Relaxed structures from a DFT study of Se on Ge's site at the perfect screw dislocation in Ge (Fd-3m)

They can include metastable forms and reference structures, such as a clean host or a free molecule. Learned potentials proposed many of the starting structures, and made any amorphous part.

The defect in the dipole's cell (Ge575Se, charge +2), relaxed in r2SCAN:
576
Lattice="21.2816 -19.7002 2.0054 20.7081 19.7002 -2.014 0 0 16.0607" pbc="T T T"
Ge 30.148 10.282 -0.963
Ge 13.867 6.9 -0.657
Ge 27.803 7.045 -0.712
Ge 13.868 9.358 -0.729
Ge 27.82 9.496 -0.732
Ge 16.186 10.196 -0.584
Ge 16.187 12.655 -0.563
Ge 25.482 13.596 -0.596
Ge 18.549 6.131 -0.479
Ge 25.496 6.194 -0.519
Ge 20.861 6.979 -0.459
Ge 20.851 9.438 -0.515
Ge 23.166 10.287 -0.548
Ge 23.163 12.748 -0.512
Ge 18.499 13.5 -0.485
Ge 25.504 3.736 -0.377
Ge 18.48 15.959 -0.369
Ge 23.204 2.879 -0.294
Ge 18.586 3.674 -0.329
Ge 20.786 16.815 -0.336
Ge 20.727 19.27 -0.096
Ge 27.865 -0.392 0.036
Ge 16.452 0.374 -0.025
Ge 40.826 0.394 -0.042
Ge 14.194 -0.477 0.053
Ge 5.845 0.473 0.071
Ge 36.113 3.622 0.087
Se 32.246 3.866 0.079
Ge 25.749 -3.669 0.42
Ge 14.118 -2.941 0.378
Ge 30.107 0.506 0.379
Ge 5.724 2.921 0.357
Ge 28.07 -2.827 0.565
Ge 8.056 3.67 0.62
Ge 11.837 -3.87 0.674
Ge 8.05 6.149 0.725
Ge 11.822 -6.289 0.758
Ge 30.456 -6.972 0.864
Ge 10.359 9.419 1.005
Ge 31.314 9.571 1.038
Ge 9.463 -6.96 1.102
Ge 10.363 6.951 1.088
Ge 31.252 7.144 1.066
Ge 32.769 -6.165 1.21
Ge 12.694 10.194 1.228
Ge 32.754 -3.68 1.3
Ge 28.929 6.316 1.311
Ge 26.659 10.306 1.323
Ge 7.065 -2.77 1.438
Ge 12.759 2.795 1.405
Ge 15.051 6.102 1.4
Ge 17.362 9.392 1.439
Ge 24.338 9.475 1.447
Ge 26.667 12.772 1.364
Ge 15 13.501 1.409
Ge 35.077 -2.903 1.51
Ge 28.781 3.897 1.474
Ge 17.37 6.934 1.501
Ge 24.338 7.015 1.497
Ge 19.676 10.238 1.489
Ge 19.669 12.696 1.517
Ge 21.981 13.543 1.516
Ge 4.752 -3.637 1.556
Ge 15.076 3.641 1.557
Ge 22.028 6.162 1.561
Ge 21.955 16 1.642
Ge 10.762 -0.567 1.672
Ge 19.755 2.848 1.717
Ge 26.562 2.906 1.68
Ge 22.056 3.703 1.705
Ge 34.967 -0.426 1.753
Ge 26.619 0.439 1.946
Ge 37.304 0.36 1.894
Ge 17.541 -0.459 2.045
Ge 24.362 -0.416 2.017
Ge 2.299 0.435 1.961
Ge 12.978 0.368 1.968
Ge 19.842 0.395 1.996
Ge 6.984 -0.335 2.102
Ge 20.073 -16.852 2.228
Ge 37.162 2.805 2.173
Ge 22.37 -15.989 2.271
Ge 22.229 -3.713 2.31
Ge 17.598 -2.916 2.283
Ge 22.33 -13.532 2.415
Ge 19.952 -7.011 2.439
Ge 22.267 -6.169 2.45
Ge 15.29 -3.754 2.388
Ge 24.533 -2.86 2.358
Ge 4.557 3.738 2.371
Ge 15.343 -13.627 2.541
Ge 17.669 -12.777 2.455
Ge 24.643 -12.689 2.498
Ge 17.647 -10.314 2.521
Ge 24.636 -10.229 2.538
Ge 19.967 -9.471 2.476
Ge 15.304 -6.21 2.527
Ge 26.953 -6.927 2.62
Ge 10.627 -2.888 2.62
Ge 26.952 -9.385 2.682
Ge 29.299 -3.658 2.698
Ge 12.973 -9.475 2.756
Ge 12.988 -7.026 2.754
Ge 29.29 -6.132 2.812
Ge 9.213 3.008 2.753
Ge 9.112 0.6 3.039
Ge 30.077 0.615 3.013
Ge 32.225 3.931 2.967
Ge 32.483 6.332 2.985
Ge 30.135 10.339 3.107
Ge 33.974 -7.05 3.215
Ge 8.29 -6.114 3.186
Ge 11.553 6.112 3.167
Ge 8.314 -3.642 3.288
Ge 31.608 -2.89 3.342
Ge 11.563 3.641 3.314
Ge 13.863 9.397 3.289
Ge 27.814 9.519 3.327
Ge 29.998 3.032 3.377
Ge 13.875 6.93 3.363
Ge 27.792 7.063 3.372
Ge 16.186 10.216 3.418
Ge 16.176 12.678 3.429
Ge 25.478 13.583 3.41
Ge 36.263 -3.727 3.523
Ge 18.544 6.12 3.534
Ge 25.485 6.209 3.517
Ge 20.849 9.43 3.497
Ge 23.164 10.278 3.468
Ge 23.162 12.737 3.499
Ge 18.493 13.512 3.523
Ge 38.582 -2.912 3.646
Ge 3.55 -2.839 3.621
Ge 16.266 2.812 3.626
Ge 20.856 6.972 3.556
Ge 18.473 15.973 3.636
Ge 18.577 3.662 3.686
Ge 25.464 3.753 3.685
Ge 20.78 16.823 3.675
Ge 23.185 2.884 3.757
Ge 38.534 -0.453 3.864
Ge 27.944 -0.348 3.905
Ge 33.938 0.375 3.91
Ge 40.837 0.398 3.936
Ge 20.706 19.277 3.934
Ge 3.391 -0.395 3.958
Ge 20.998 -0.432 4.037
Ge 16.313 0.367 3.998
Ge 23.279 0.429 4.014
Ge 5.647 0.458 4.049
Ge 13.994 -0.491 4.104
Ge 23.537 -16.813 4.249
Ge 18.804 -16.033 4.219
Ge 18.762 -3.739 4.309
Ge 21.067 -2.887 4.287
Ge 31.745 -0.574 4.317
Ge 36.054 3.656 4.3
Ge 18.833 -13.578 4.439
Ge 21.153 -12.73 4.431
Ge 18.791 -6.196 4.441
Ge 25.734 -3.651 4.431
Ge 14.117 -2.938 4.394
Ge 5.731 2.92 4.369
Ge 25.814 -13.506 4.508
Ge 21.138 -10.269 4.485
Ge 16.481 -9.489 4.547
Ge 23.459 -9.426 4.53
Ge 16.476 -7.03 4.52
Ge 23.449 -6.964 4.483
Ge 33.748 2.795 4.476
Ge 14.158 -12.779 4.626
Ge 25.769 -6.118 4.581
Ge 28.05 -2.787 4.551
Ge 28.133 -12.69 4.688
Ge 14.162 -10.321 4.699
Ge 28.13 -10.233 4.704
Ge 11.782 -3.677 4.652
Ge 8.005 3.859 4.673
Ge 11.777 -6.153 4.766
Ge 8.006 6.278 4.755
Ge 30.464 -6.99 4.886
Ge 30.458 -9.451 4.96
Ge 10.365 9.425 5.02
Ge 31.331 9.509 5.05
Ge 10.36 6.964 5.096
Ge 31.291 7.063 5.056
Ge 9.45 -6.911 5.156
Ge 32.818 -6.298 5.212
Ge 32.824 -3.876 5.281
Ge 28.992 6.196 5.327
Ge 12.693 10.206 5.272
Ge 7.078 -2.814 5.423
Ge 15.05 6.087 5.413
Ge 17.361 9.392 5.443
Ge 26.636 10.336 5.351
Ge 26.646 12.789 5.393
Ge 15.016 13.474 5.434
Ge 35.102 -2.93 5.545
Ge 12.773 2.757 5.453
Ge 28.932 3.723 5.503
Ge 17.369 6.931 5.512
Ge 24.325 7.021 5.527
Ge 24.327 9.48 5.472
Ge 19.679 10.237 5.5
Ge 19.672 12.698 5.522
Ge 21.988 13.547 5.526
Ge 4.759 -3.658 5.559
Ge 15.088 3.62 5.578
Ge 22.018 6.168 5.582
Ge 21.965 16.007 5.647
Ge 9.083 0.55 5.679
Ge 19.739 2.85 5.741
Ge 26.636 2.92 5.692
Ge 22.035 3.711 5.739
Ge 35.187 -0.458 5.83
Ge 37.451 0.371 5.934
Ge 26.81 0.468 5.933
Ge 17.536 -0.463 6.012
Ge 6.866 -0.385 5.965
Ge 24.498 -0.401 6.028
Ge 2.299 0.433 6.02
Ge 19.818 0.395 5.987
Ge 12.862 0.324 6.134
Ge 20.01 -16.848 6.198
Ge 37.268 2.815 6.245
Ge 22.333 -15.999 6.256
Ge 22.242 -3.699 6.33
Ge 17.589 -2.916 6.291
Ge 22.328 -13.541 6.425
Ge 15.285 -3.761 6.407
Ge 24.552 -2.847 6.385
Ge 4.55 3.736 6.367
Ge 17.659 -12.757 6.473
Ge 24.644 -12.699 6.511
Ge 17.65 -10.298 6.539
Ge 19.969 -9.46 6.495
Ge 19.959 -7.001 6.459
Ge 15.304 -6.218 6.534
Ge 22.275 -6.158 6.468
Ge 15.338 -13.592 6.584
Ge 24.632 -10.24 6.551
Ge 26.947 -6.958 6.627
Ge 9.215 2.873 6.618
Ge 12.974 -9.484 6.738
Ge 26.958 -9.424 6.688
Ge 12.98 -7.025 6.718
Ge 29.266 -3.669 6.679
Ge 32.478 3.662 6.737
Ge 29.27 -6.141 6.817
Ge 10.629 -3.017 6.787
Ge 32.524 6.133 6.914
Ge 31.729 -0.617 6.95
Ge 10.73 -0.609 7.065
Ge 30.15 10.288 7.113
Ge 8.264 -6.1 7.232
Ge 31.62 -3.031 7.211
Ge 11.531 6.105 7.174
Ge 33.975 -7.037 7.281
Ge 8.274 -3.637 7.35
Ge 11.52 3.632 7.296
Ge 27.805 7.055 7.334
Ge 13.87 9.357 7.298
Ge 27.819 9.504 7.311
Ge 30.187 2.895 7.45
Ge 13.868 6.899 7.371
Ge 16.19 10.19 7.432
Ge 16.194 12.646 7.442
Ge 25.477 13.599 7.443
Ge 36.289 -3.77 7.536
Ge 25.501 6.2 7.524
Ge 20.849 9.441 7.519
Ge 23.163 10.29 7.491
Ge 23.159 12.751 7.522
Ge 18.503 13.497 7.537
Ge 3.57 -2.841 7.624
Ge 18.548 6.135 7.554
Ge 20.86 6.981 7.579
Ge 18.489 15.954 7.647
Ge 38.593 -2.923 7.669
Ge 16.282 2.821 7.659
Ge 18.585 3.677 7.715
Ge 25.509 3.744 7.699
Ge 20.792 16.814 7.686
Ge 33.877 0.317 7.813
Ge 23.211 2.886 7.765
Ge 38.559 -0.47 7.923
Ge 20.742 19.269 7.92
Ge 3.532 -0.393 7.976
Ge 20.978 -0.43 8.027
Ge 16.453 0.375 8.009
Ge 23.277 0.428 7.984
Ge 40.837 0.397 7.976
Ge 14.195 -0.477 8.086
Ge 27.849 -0.394 8.052
Ge 5.85 0.467 8.097
Ge 23.523 -16.809 8.245
Ge 18.87 -16.022 8.258
Ge 18.756 -3.733 8.321
Ge 21.061 -2.884 8.299
Ge 30.066 0.553 8.327
Ge 36.094 3.623 8.334
Ge 18.843 -13.568 8.448
Ge 21.158 -12.725 8.441
Ge 25.748 -3.671 8.448
Ge 14.119 -2.94 8.411
Ge 5.728 2.917 8.373
Ge 25.814 -13.507 8.53
Ge 21.144 -10.267 8.498
Ge 23.461 -9.427 8.543
Ge 16.467 -7.032 8.538
Ge 23.45 -6.968 8.498
Ge 18.783 -6.192 8.456
Ge 14.148 -12.771 8.646
Ge 16.476 -9.491 8.567
Ge 25.771 -6.133 8.593
Ge 28.066 -2.826 8.591
Ge 33.79 2.735 8.555
Ge 8.058 3.667 8.642
Ge 14.147 -10.303 8.715
Ge 28.126 -10.217 8.749
Ge 11.839 -3.872 8.708
Ge 28.126 -12.67 8.753
Ge 11.825 -6.291 8.794
Ge 8.05 6.146 8.753
Ge 30.46 -6.98 8.894
Ge 30.462 -9.447 8.975
Ge 31.349 6.958 9.013
Ge 10.358 9.413 9.035
Ge 31.364 9.428 9.043
Ge 10.362 6.946 9.117
Ge 9.467 -6.956 9.161
Ge 32.777 -6.185 9.24
Ge 32.784 -3.708 9.33
Ge 28.991 6.282 9.312
Ge 12.694 10.184 9.259
Ge 12.754 2.794 9.437
Ge 29.008 3.865 9.427
Ge 15.048 6.103 9.432
Ge 26.662 10.303 9.363
Ge 26.665 12.77 9.402
Ge 15.024 13.438 9.437
Ge 7.063 -2.774 9.48
Ge 17.366 6.939 9.532
Ge 24.344 7.015 9.537
Ge 17.357 9.397 9.468
Ge 24.339 9.475 9.486
Ge 19.671 10.24 9.521
Ge 19.665 12.697 9.548
Ge 21.975 13.546 9.549
Ge 4.746 -3.634 9.592
Ge 35.128 -2.985 9.551
Ge 15.069 3.641 9.59
Ge 22.033 6.163 9.599
Ge 10.759 -0.568 9.707
Ge 26.724 2.913 9.685
Ge 21.95 16.002 9.674
Ge 35.05 -0.546 9.794
Ge 19.763 2.85 9.762
Ge 22.071 3.704 9.759
Ge 37.355 0.347 9.932
Ge 24.377 -0.406 10.048
Ge 2.311 0.435 9.983
Ge 12.976 0.366 10
Ge 19.845 0.396 10.031
Ge 26.637 0.446 9.975
Ge 17.543 -0.46 10.078
Ge 6.981 -0.338 10.138
Ge 20.082 -16.847 10.212
Ge 37.375 2.803 10.214
Ge 22.378 -15.985 10.27
Ge 22.236 -3.707 10.34
Ge 17.598 -2.917 10.316
Ge 22.329 -13.53 10.439
Ge 15.29 -3.76 10.42
Ge 24.541 -2.853 10.387
Ge 4.568 3.738 10.386
Ge 17.665 -12.768 10.487
Ge 24.642 -12.688 10.525
Ge 19.969 -9.465 10.508
Ge 19.956 -7.006 10.469
Ge 22.27 -6.164 10.48
Ge 15.346 -13.613 10.585
Ge 17.651 -10.307 10.554
Ge 24.636 -10.229 10.566
Ge 26.955 -6.928 10.648
Ge 15.303 -6.217 10.558
Ge 26.952 -9.386 10.71
Ge 29.311 -3.662 10.717
Ge 10.625 -2.892 10.653
Ge 12.986 -9.498 10.781
Ge 12.989 -7.047 10.785
Ge 29.293 -6.136 10.838
Ge 9.204 3.006 10.782
Ge 32.605 3.606 10.831
Ge 32.577 6.079 10.931
Ge 30.098 0.585 10.963
Ge 9.108 0.598 11.074
Ge 30.177 10.237 11.113
Ge 33.979 -7.065 11.249
Ge 8.293 -6.126 11.235
Ge 11.549 6.11 11.198
Ge 8.315 -3.648 11.332
Ge 30.248 2.98 11.337
Ge 11.554 3.64 11.345
Ge 13.86 9.393 11.324
Ge 27.836 9.484 11.349
Ge 31.63 -2.909 11.355
Ge 13.871 6.928 11.396
Ge 27.832 7.024 11.374
Ge 25.474 13.584 11.442
Ge 36.314 -3.82 11.541
Ge 25.517 6.195 11.541
Ge 20.844 9.433 11.529
Ge 16.186 10.205 11.46
Ge 23.159 10.281 11.499
Ge 16.18 12.662 11.479
Ge 23.157 12.74 11.532
Ge 18.539 6.125 11.566
Ge 20.853 6.974 11.586
Ge 18.494 13.504 11.561
Ge 38.607 -2.938 11.674
Ge 3.544 -2.836 11.655
Ge 16.259 2.811 11.656
Ge 18.568 3.665 11.717
Ge 25.578 3.738 11.697
Ge 18.476 15.962 11.679
Ge 20.779 16.819 11.715
Ge 23.26 2.884 11.787
Ge 38.583 -0.482 11.887
Ge 27.977 -0.357 11.919
Ge 34.062 0.258 11.915
Ge 3.386 -0.393 11.991
Ge 16.31 0.364 12.029
Ge 23.296 0.429 12.048
Ge 40.876 0.387 11.963
Ge 20.71 19.273 11.979
Ge 13.991 -0.496 12.135
Ge 21.01 -0.429 12.069
Ge 5.643 0.46 12.082
Ge 23.554 -16.812 12.253
Ge 18.947 -16.027 12.252
Ge 18.766 -3.738 12.339
Ge 21.073 -2.884 12.318
Ge 31.796 -0.575 12.254
Ge 36.281 3.628 12.273
Ge 14.114 -2.945 12.424
Ge 5.72 2.922 12.401
Ge 18.85 -13.573 12.464
Ge 25.815 -13.506 12.534
Ge 21.164 -12.722 12.463
Ge 21.147 -10.263 12.516
Ge 23.454 -6.96 12.512
Ge 18.793 -6.196 12.472
Ge 25.742 -3.65 12.457
Ge 34.078 2.649 12.541
Ge 16.485 -9.494 12.582
Ge 23.465 -9.421 12.56
Ge 16.478 -7.034 12.552
Ge 25.774 -6.117 12.61
Ge 28.061 -2.794 12.57
Ge 14.179 -12.791 12.655
Ge 28.133 -12.692 12.716
Ge 14.17 -10.335 12.732
Ge 28.129 -10.236 12.733
Ge 11.78 -3.69 12.683
Ge 7.998 3.858 12.705
Ge 11.778 -6.171 12.791
Ge 8.003 6.277 12.785
Ge 30.46 -6.997 12.915
Ge 30.456 -9.456 12.99
Ge 31.349 6.879 13.017
Ge 10.357 6.963 13.128
Ge 10.361 9.424 13.053
Ge 31.371 9.387 13.076
Ge 9.471 -6.981 13.18
Ge 32.813 -6.311 13.242
Ge 32.824 -3.893 13.309
Ge 12.689 10.205 13.307
Ge 15.047 6.086 13.444
Ge 29.016 6.164 13.35
Ge 26.644 10.321 13.365
Ge 26.651 12.778 13.414
Ge 35.148 -3.068 13.55
Ge 7.072 -2.809 13.453
Ge 12.765 2.756 13.483
Ge 29.112 3.695 13.466
Ge 17.366 6.931 13.548
Ge 24.334 7.014 13.54
Ge 17.358 9.393 13.485
Ge 24.331 9.473 13.493
Ge 19.676 10.237 13.534
Ge 15.013 13.46 13.488
Ge 4.754 -3.656 13.592
Ge 15.08 3.619 13.607
Ge 22.023 6.165 13.604
Ge 19.67 12.697 13.561
Ge 21.985 13.548 13.561
Ge 9.079 0.551 13.714
Ge 26.758 2.903 13.727
Ge 22.049 3.707 13.743
Ge 21.962 16.007 13.686
Ge 35.274 -0.649 13.799
Ge 19.746 2.848 13.756
Ge 37.487 0.335 13.941
Ge 17.536 -0.466 14.04
Ge 6.861 -0.381 14
Ge 19.819 0.393 14.014
Ge 26.85 0.453 13.959
Ge 24.52 -0.399 14.06
Ge 2.299 0.433 14.061
Ge 20.123 -16.857 14.22
Ge 12.858 0.322 14.163
Ge 37.465 2.802 14.216
Ge 22.407 -15.996 14.284
Ge 17.587 -2.921 14.32
Ge 15.282 -3.767 14.437
Ge 22.249 -3.696 14.36
Ge 24.564 -2.846 14.413
Ge 4.553 3.738 14.412
Ge 22.342 -13.539 14.454
Ge 17.676 -12.76 14.51
Ge 24.653 -12.694 14.541
Ge 19.976 -9.458 14.527
Ge 19.963 -7 14.489
Ge 22.28 -6.155 14.498
Ge 15.366 -13.625 14.598
Ge 17.657 -10.3 14.572
Ge 24.637 -10.237 14.581
Ge 15.3 -6.227 14.564
Ge 26.961 -9.423 14.718
Ge 12.975 -7.035 14.749
Ge 26.948 -6.958 14.656
Ge 29.261 -3.671 14.703
Ge 9.207 2.874 14.652
Ge 12.974 -9.499 14.758
Ge 29.269 -6.141 14.846
Ge 10.627 -3.02 14.813
Ge 31.702 -0.613 14.89
Ge 10.729 -0.611 15.093
Ge 34.082 2.584 15.097
Ge 32.482 6.295 15.121
Ge 8.269 -6.114 15.235
Ge 31.608 -3.021 15.226
Ge 11.53 6.106 15.206
Ge 33.969 -7.037 15.317
Ge 11.516 3.633 15.329
Ge 8.275 -3.646 15.366
Ge 36.285 -3.787 15.599
Ge 33.909 0.195 15.646
Ge 38.587 -2.931 15.711
Ge 3.567 -2.84 15.659
Ge 16.282 2.819 15.681
Ge 29.961 2.864 15.665
Ge 38.547 -0.477 15.961
Ge 3.528 -0.392 16.016
Ge 23.278 0.422 16.007
Ge 20.976 -0.434 16.054
Ge 23.531 -16.811 16.301
Ge 19.011 -16.025 16.27
Ge 18.753 -3.737 16.35
Ge 21.06 -2.889 16.327
Ge 18.866 -13.574 16.477
Ge 21.173 -12.72 16.474
Ge 21.152 -10.264 16.529
Ge 23.453 -6.965 16.529
Ge 18.78 -6.198 16.485
Ge 25.816 -13.504 16.563
Ge 16.471 -9.503 16.599
Ge 23.468 -9.423 16.574
Ge 16.46 -7.038 16.569
Ge 25.774 -6.131 16.624
Ge 14.157 -12.788 16.676
Ge 14.127 -10.3 16.747
Ge 28.127 -12.668 16.785
Ge 28.126 -10.215 16.781
Ge 30.462 -9.441 17.007
